GeB2O5 (space group No. 4) | hybrid DFT (HSE06) | lattice thermal conductivity κa at 300 K (Boltzmann transport, HSE06 hybrid functional) 12.64 W m-1 K-1 | lattice contribution to the thermal conductivity along b at 300 K (Boltzmann transport, HSE06 hybrid functional) 11.53 W m-1 K-1 | lattice thermal conductivity along the c axis at 300 K (BTE, HSE06) 18.59 W m-1 K-1 | HSE06 BTE mean free path Λ50 at 50% thermal conductivity accumulation at 300 K 67.5 nm | Tr(κL)/3 of the isotope-pure crystal at 300 K from the phonon Boltzmann equation with HSE06 15.03 W m-1 K-1 | relative weight of the four-phonon channel in the scattering of phonons that carry heat, from HSE06-based Boltzmann transport at 300 K 11.5 %